First-principles data

- Ba + Hf system (two neutral atoms in free space), lowest-energy electronic solution found, head-on encounter, energy as ECM: scalar-relativistic PBE0 (remark: not checked against measurements) distance of closest approach (at 1000 eV) 0.750 Å, distance of closest approach (at 3000 eV) 0.554 Å